With HSE06, we obtain for W4Mo4Cr (Fmmm, no. 69) a calculated band gap Eg of 0.0 eV. With HSE06, we obtain for substitutional S on the O site in LiLa2FeO6 (R-3, no. 148) (16.7% S doping) (remark: not the ground state) a length of lattice vector c of 13.39 angstrom, an average bond length at the dopant site (2 nearest neighbors) of 2.481 angstrom and a ΔV/V (per-atom volumes) of 21.80 %. Calculations on a sheet of YSiTe3 (P-31m, no. 162) (1 layer thick) with rVV10 yield an EA of 4.8 eV. Calculations on the (100) surface of Pd6CuAs (I4/mmm) (4.0 Å film) with HSE06 yield an electron work function of 5.0 eV. Calculations on substitutional Cl on the S site (site 4 of 4) in Cd5ZnS6 (R3, no. 146) (substituted fraction x = 1/12) with r2SCAN yield an energy of substitution of 0.9 eV. With HSE06, we obtain for a neutral Co vacancy in TaIrCo4 (F-43m, no. 216) (calculated in a cell of 24 atoms) a largest single-site spin moment (m_max) of 2.186 μ_B. With r2SCAN, we obtain for substitutional Pb on the Sb site (site 1 of 2) in Sc8SnSb5 (I-4, no. 82) (substituted fraction x = 1/10) a DOS within ~0.4 eV of EF of 0.900 states/eV per atom. With r2SCAN, we obtain for a neutral Pt vacancy (site 4 of 5) in MgHfPt14 (P4/mmm, no. 123) (calculated in a cell of 32 atoms) a DOS within ~0.4 eV of EF of 0.972 states/eV per atom. With optB88-vdW, we obtain for a neutral Ir vacancy in Ir2Zn2B (P4/mbm, no. 127) (calculated in a cell of 40 atoms) a DOS within ~0.4 eV of EF of 0.308 states/eV per atom. Calculations on a neutral Pt antisite on the S site (site 2 of 8) in PtTiNb2S8 (P3m1, no. 156) (calculated in a cell of 36 atoms) with r2SCAN+D3(BJ) yield a DOS within ~0.4 eV of EF of 0.389 states/eV per atom. With HISS, we obtain for a (11-20) film of ordered Ga0.75Al0.25P0.25Sb0.75 (slab thickness of about 8 Å, indexed in the ordered cell, Sb atoms nearest the surface replaced with As) an EA of 3.8 eV. Calculations on substitutional As on the N site in LaCN2F (Cmcm, no. 63) (substituted fraction x = 1/20) with BEEF-vdW (remark: doubtful: it includes the strain energy of another functional's geometry) yield an energy of substitution of 3.7 eV. With OFR2, we obtain for substitutional Ti on the vanadium site (site 1 of 3) in V5Rh4Pd (P4/mmm, no. 123) (20% Ti doping) a DOS within ~0.4 eV of EF of 1.103 states/eV per atom. With r2SCAN, we obtain for the (101) surface plane of Ti4CoSn (P4/mcc, no. 124) (film thickness 4.0 Å) an E_surf of 1.6 J m⁻². Calculations on Ti4AlGeN2 (P-6m2, no. 187) with PET-OMat-S (machine-learned potential) (remark: without LO-TO splitting) yield an ω_max(Γ) of 585 cm^-1. Calculations on the (10-10) surface plane of TiIrP (P-62m, no. 189) (film thickness 10.7 Å) with PET-OMat-S (machine-learned potential) yield an E_surf of 2.0 J m⁻². Calculations on a neutral Ca vacancy in CaCuF6 (R-3, no. 148) (calculated in a cell of 32 atoms) with PBEsol+DMFT yield a max. long-lived d moment (PM state) of 1.387 μ_B and a largest instantaneous d-shell magnetic moment of 1.501 μ_B. Calculations on WNiRu3 (Cm, no. 8) with PET-OMat-S (machine-learned potential) yield a volume per atom of 14 Å3/atom. With HSE06, we obtain for a neutral P vacancy (site 5 of 5) in GaAl5P5As (P3m1, no. 156) (calculated in a cell of 48 atoms) a calculated HOMO-LUMO gap of 0.000 eV. Calculations on the (001) surface plane of MgZrSb (I4/mmm, no. 139) (film thickness 14.7 Å) with PBEsol yield an electron work function of 3.6 eV. Calculations on the (10-10) surface plane of Mn3Sn (P63/mmc, no. 194) (film thickness 9.3 Å) with HSE06 yield a magnetization M of 2.7 μB/atom. With HSE12s, we obtain for the (010) surface plane of FeIr5 (Cm, no. 8) (film thickness 6.8 Å) (remark: doubtful: it includes the strain energy of another functional's geometry) an E_surf of 2.9 J m⁻². Calculations on the (100) surface plane of Hf8Sn (I4/mmm, no. 139) (film thickness 4.7 Å) with HSE06 yield an electron work function of 3.5 eV. Calculations on neutral O in an interstitial position in In6GaPAs6 (R3m, no. 160) (calculated in a cell of 42 atoms) with N12-SX yield a calculated widest band gap in the vicinity of the Fermi level of 0.434 eV and a calculated HOMO-LUMO gap of 0.434 eV.